Computed values

Task: estimate the PBEsol result for a neutral vacant zinc site (VZn) in zinc selenide ZnSe (32-site supercell) (remark: doubtful: the moment doesn't fit the electron count, so bands are partly filled on this k-mesh).
Answer: total magnetic moment per cell 0.858 μ_B and maximum atom-resolved spin moment 0.050 μ_B

Task: estimate the PBE result for a carbon dopant on a nitrogen site (CN) in In$_2$NP [P3m1] (site fraction 1/9) (remark: doubtful).
Answer: total magnetic moment per cell 0.193 μ_B and maximum atom-resolved spin moment 0.016 μ_B

Task: estimate the PBE result for a neutral vacant gallium site (VGa) (site 4 of 4) in gallium aluminum nitride Ga$_2$AlN$_3$ [Cm] (24-site supercell).
Answer: total magnetic moment per cell 3 μ_B and maximum atom-resolved spin moment 0.260 μ_B

Q: What does PBEsol give for a neutral Mg vacancy (site 1 of 3) in Mg5ZnO6 [C2/m] (24-atom cell)?
A: The total magnetic moment per cell is 1.999 μ_B and the maximum atom-resolved spin moment is 0.235 μ_B.

Task: estimate the PBEsol result for a strontium dopant on an yttrium site (SrY) (site 3 of 5) in lanthanum yttrium oxide LaY$_5$O$_9$ [Cm] (20% Sr-doped).
Answer: total magnetic moment per cell 1 μ_B and maximum atom-resolved spin moment 0.198 μ_B

Q: What does vdW-DF-cx give for a chlorine dopant on a sulfur site (ClS) (site 3 of 4) in indium gallium sulfide InGa$_3$S$_4$ [P3m1] (site fraction 1/16) (remark: doubtful: the moment doesn't fit the electron count, so bands are partly filled on this k-mesh)?
A: The total magnetic moment per cell is 0.555 μ_B and the maximum atom-resolved spin moment is 0.090 μ_B.

Q: What does PBEsol give for an iodine dopant on a selenium site (ISe) (site 1 of 3) in a sheet of Sb$_2$Se$_3$ (16.7% I-doped)?
A: The total magnetic moment per cell is 0.999 μ_B and the maximum atom-resolved spin moment is 0.243 μ_B.

Task: estimate the revPBE result for a neutral Ti-on-Sr antisite in cubic SrTiO3 [Pm-3m] (40-atom cell).
Answer: total magnetic moment per cell 1.98 μ_B and maximum atom-resolved spin moment 1.404 μ_B